First-principles data

- Al1 O3 Y1 (space group #140): PBE (remark: doubtful: it includes the strain energy of another functional's geometry) relative energy vs. the R-3c polymorph 21.50 meV atom⁻¹
- Cd7 Sn1 (space group #123): MACE-MPA-0 (machine-learned potential) stiffness matrix element C11 53.22 GPa, stiffness matrix element C12 32.63 GPa, stiffness matrix element C13 32.50 GPa, stiffness matrix element C33 52.13 GPa, stiffness matrix element C44 -2.49 GPa
- Al1 In2 O6 Sc1 (space group #146): PBEsol0 theoretical energy gap 4.84 eV
- ordered CdS0.875Se0.125 (space group #156): MACE-MPA-0 (machine-learned potential) volume per atom 26.8 Å3/atom